Calculations on the 237Np Mössbauer spectrum of Na2MnNpSe4 in P2/m with DFT-r2SCAN yield a neptunium isomer shift referenced to NpAl2 of 0.00 mm/s.
With DFT-r2SCAN, we obtain for the 237Np Mössbauer resonance in Na3CeNp2N6 in C2/m, #12 a neptunium isomer shift referenced to NpAl2 of -36 mm/s.
With DFT-r2SCAN, we obtain for the 237Np Mössbauer resonance in Ba3CaNp2O9 in C2, #5 a neptunium isomer shift referenced to NpAl2 of -39 mm/s.
Calculations on the 237Np Mössbauer resonance in KCdNpCl6 in P-31c, #163 with DFT-r2SCAN yield a neptunium isomer shift referenced to NpAl2 of 29 mm/s.
With DFT-r2SCAN, we obtain for the 237Np Mössbauer resonance in ThNp2F11 in Ibam, #72 a neptunium isomer shift referenced to NpAl2 of 15 mm/s.
Calculations on the 237Np Mössbauer resonance in Rb2NaNpBr6 in P2_1/c, #14 with DFT-r2SCAN yield a neptunium isomer shift referenced to NpAl2 of 29 mm/s.
With r2SCAN+rVV10, we obtain for the 237Np Mössbauer resonance in Rb3YNp2Te6 in C2/m, #12 a neptunium isomer shift referenced to NpAl2 of 25 mm/s.
Calculations on the 237Np Mössbauer resonance in PbCd2NpO6 in R3, #146 with DFT-r2SCAN yield a neptunium isomer shift referenced to NpAl2 of -59 mm/s.